Calculated properties

compound & case & theory & remark & electron affinity E_vac − E_C (bulk E_C, avg. of both faces) [eV] \\
\hline
a free-standing (110) film of 8 cation layers cut from monoclinic (P21/c) HfO2 & 2×1 cell, bare & one-shot HSE06 on r²SCAN+rVV10 orbitals and geometries & not checked against measurements; the k-mesh can miss a band edge & 1.18 \\